## diamond (C), As on a lattice site (As_C), total magnetic moment 0 μB for q = +1 and 1 μB for q = 0
HISS results
mass-weighted displacement ΔQ between charge states +1 and 0: 0.89 amu^½ Å
ΔR_max between charge states +1 and 0: 0.09 angstrom

## interstitial H near the interface of monoclinic HfO2(001) on amorphous SiO2, 0.9 Å into the amorphous SiO2 from interface 1, bonded to 1 O at charge +1, bonded to 1 Si at charge -1
HSE06 results
remark: one site in one model; this method missed its lab check; includes rebonding
mass-weighted displacement ΔQ between charge states +1 and -1: 13.5 amu^½ Å